Within PET-OMat-S (machine-learned potential), Zr3InN (space group Pm-3m) (-2% uniaxial strain along [001]) is found to have an E_strain of 1.667 meV per atom and a σ (uniaxial, tension positive) of -1.543 GPa.
tetragonal calcium titanium oxide (uniaxial [001] strain of -0.75%) was studied in PET-OMat-S (machine-learned potential), where its E_strain equals 0.629 meV per atom and its σ (uniaxial, tension positive) equals -2.279 GPa.
Within r2SCAN meta-GGA, Cu2ZnGeS2Te2 (space group C2) ((001) biaxial strain, ε_∥ = +2.4%, ε_⊥ = 0) is found to have an E_strain of 11.74 meV per atom and a mean in-plane stress (negative in compression) of 3.280 GPa.
Zn4SiGe3O12 (space group Cm) (+3% biaxial strain parallel to (010)) was studied in DFT (PBEsol), where its E_strain equals 5.658 meV per atom and its mean in-plane stress (negative in compression) equals 2.231 GPa.
Co4Pt5Cu (space group P4/mmm) (+3% biaxial strain in the (001) plane, other dimensions held) was studied in MACE-MPA-0 (machine-learned potential), where its E_strain equals 34.67 meV per atom and its mean in-plane stress (negative in compression) equals 12.50 GPa.
Within r2SCAN+D3(BJ), HfTiS3Se (space group Pm) (+1.5% biaxial strain in the (100) plane) is found to have an E_strain of 4.695 meV per atom and a mean in-plane stress (negative in compression) of 2.448 GPa.
Within r2SCAN+rVV10, gray arsenic (space group R-3m) (uniaxial [11-20] strain of +4.5%) is found to have an E_strain of 12.54 meV per atom and a σ (uniaxial, tension positive) of 4.296 GPa.
Within DFT (PBEsol), lanthanum lutetium oxide (LaLuO3) (space group P3m1) (-1.6% biaxial strain parallel to (11-20)) is found to have an E_strain of 3.825 meV per atom and a mean in-plane stress (negative in compression) of -2.560 GPa.
Within DFT (PBEsol), Ag5Te2Se (space group C2/c) (+1.2% biaxial strain in the (001) plane) is found to have an E_strain of 1.438 meV per atom and a mean in-plane stress (negative in compression) of 0.799 GPa.
Hf2ZrVMn2Si4 (space group Cm) (ε = +2.4% along [010], all other strain components zero) was studied in PET-OMAD-S (machine-learned potential), where its E_strain equals 6.806 meV per atom and its σ (uniaxial, tension positive) equals 5.962 GPa.
the Pt-Ag-Cu-Al compound PtAgCuAl (space group Pmmm) ((001) biaxial strain, ε_∥ = +1.6%, ε_⊥ = 0) was studied in EAM (force field) (remark: doubtful: it relaxed to a cell whose proportions differ from the given one's by over 8%), where its E_strain equals 6.287 meV per atom and its mean in-plane stress (negative in compression) equals 4.033 GPa.
Within DFT (PBEsol), ordered Ta0.25Nb0.75P2 (space group P1) (+1.2% biaxial strain parallel to (001)) is found to have an E_strain of 4.410 meV per atom and a mean in-plane stress (negative in compression) of 3.842 GPa.
Within DFT (PBEsol), LaAgIn5 (space group P4/mmm) (-2.25% biaxial strain in the (001) plane, other dimensions held) is found to have an E_strain of 10.71 meV per atom and a mean in-plane stress (negative in compression) of -3.248 GPa.
Within SevenNet-l3i5 (machine-learned potential), Ga5N3P2 (space group R3m) ((0001) biaxial strain, ε_∥ = +3%, ε_⊥ = 0) is found to have an E_strain of 16.47 meV per atom and a mean in-plane stress (negative in compression) of 5.593 GPa.
Within DFT-LDA, CaInAlSe4 (space group I-4) (+2% biaxial strain in the (100) plane) is found to have an E_strain of 3.384 meV per atom and a mean in-plane stress (negative in compression) of 1.006 GPa.
ordered Sc0.75In0.25N (space group Pm-3m) ((001) biaxial strain, ε_∥ = +2%, ε_⊥ = 0) was studied in LAK, where its E_strain equals 12.56 meV per atom and its mean in-plane stress (negative in compression) equals 8.228 GPa.